We ran BEEF-vdW on rescaled rev-vdW-DF2 geometries on N penetration into RuAl(110) (Al/Ru termination) (5.3 N/nm² adlayer (4/cell), weakest-bound atom, subsurface ≤ 2.15 Å deep → 2.15–4.3 Å deep, most stable site of each range, rest on the surface) (remark: not checked against measurements; not the effective barrier, as the route passes a lower minimum that would trap the atom) and found that its energy of the saddle point relative to the starting site, without zero-point energy is 1.89 eV.

When the C_O–Vac_O pair in beta-gallium oxide (at O sites with 3 Ga neighbors (average 1.91 Å) and 4 Ga neighbors (average 2.01 Å), spin moment 0 μB in the +2 charge state and 1 μB in the +1 charge state, with the +2 charge state in a metastable structure) is calculated with hybrid DFT (HSE06) (remark: one charge is never the lowest (negative U); such values missed their lab check), the luminescence band width at 0 K for capture of an electron by the defect with charge +2 is 0.52 eV.